Simulation summary

Ca2NpN3 (C2/m, no. 12)
functional: r2SCAN
average Bader charge of Ca: 1.45 e
average Bader charge of Np: 2.17 e
average Bader charge of N: -1.69 e

ScTi2Zn3 (P4/mmm, no. 123)
functional: r2SCAN
reflectance at 450 nm: 50 %
reflectance at 550 nm: 51 %
reflectance at 633 nm: 53 %
reflectance at 650 nm: 54 %

BiRh3O6 (Cmmm, no. 65)
functional: r2SCAN
remark: metallic, and in good metals electrons carry most of the heat
B/G: 2.47
longitudinal wave velocity: 6.18 km/s
transverse elastic wave velocity vt: 3.17 km/s
Debye sound velocity vD: 3.55 km/s
Debye temperature TD: 464 K
lower limit of lattice thermal conductivity: 1.3 W/m-K

Sc2Pd4CuSn (R-3m, no. 166)
functional: r2SCAN
L* value: 69
redness (a*): 10
b* coordinate in CIELAB colour space: -2
C*: 10

Pd7Cu4Ga (P-3m1, no. 164)
functional: r2SCAN
4p orbital population per Ga atom (occupied states): 2.1
centroid of the occupied Ga 4p PDOS (EF = 0): -4.13 eV

LiGaCr4O8 (F-43m, no. 216)
functional: r2SCAN+U
net spin moment: 0.0 Bohr magnetons per atom

Ba2NpAmO6 (Fm-3m)
functional: r2SCAN
distance between the nearest neptunium and oxygen atoms: 2.13 Å
distance between the nearest americium and oxygen atoms: 2.28 Å
distance between the nearest barium and oxygen atoms: 3.12 Å

NaCu2SnF8 (Cmmm, no. 65)
functional: r2SCAN+U
2p orbital population per F atom (occupied states): 5.7
centroid of the occupied F 2p PDOS (EF = 0): -5.92 eV

C9H9Cl2NO (P-1, no. 2)
functional: r2SCAN+rVV10 shifted to the HSE06 gap
long-wavelength refractive index: 1.74
electronic dielectric constant: 3.04
refractive index at 589 nm: 1.79
birefringence in the long-wavelength limit: 0.328
optical anisotropy Δn (589 nm): 0.373
Abbe number (νd): 24

Rh4ZnGa3 (R-3m, no. 166)
functional: r2SCAN
distance between the nearest rhodium and gallium atoms: 2.56 Å
distance between the nearest rhodium and zinc atoms: 2.61 Å

Zr2Ta3Fe (R-3m, no. 166)
functional: r2SCAN
4d orbital population per Zr atom (occupied states): 3.0
centroid of the occupied Zr 4d PDOS (EF = 0): -1.43 eV
5d orbital population per Ta atom (occupied states): 4.1
centroid of the occupied Ta 5d PDOS (EF = 0): -1.76 eV
3d orbital population per Fe atom (occupied states): 6.8
centroid of the occupied Fe 3d PDOS (EF = 0): -1.97 eV

C9H6O4Zn (P21/c, no. 14)
functional: r2SCAN+rVV10
ρ: 2.07 g/cm^3